First-principles data

| Formula | Space group | Case | Functional | Remark | ²⁵Mg principal hyperfine coupling constant of smallest magnitude [MHz] | ²⁵Mg principal hyperfine coupling constant of intermediate magnitude [MHz] | Magnesium-25 hyperfine interaction along the principal axis of strongest coupling [MHz] |
|---|---|---|---|---|---|---|---|
| 4H-SiC | P63mc | Mg on Si's site next to Sc on Si's site, 4H polytype, charge 0, spin 3/2, on the hexagonal site of Si and the quasi-cubic site of Si, about Cs symmetry, nucleus: Mg with 4 C at 2.08 to 2.12 Å, part of the defect, 2.08 Å from the atom with the most spin | HSE06 | the ground state is unsure; the isotropic part lacks core polarization | 8.10 | 8.75 | 10.9 |
| β-Ga2O3 | C2/m | C on O's site next to Mg on Ga's site, charge +2, spin 1/2, on the O site with 3 Ga at a mean 1.91 Å and the Ga site with 6 O at a mean 2.00 Å, about C1 symmetry, nucleus: Mg with 5 O at 1.95 to 2.11 Å, part of the defect, 3.64 Å from the atom with the most spin | HSE06 | the isotropic part lacks core polarization | 0.10 | 0.11 | -0.30 |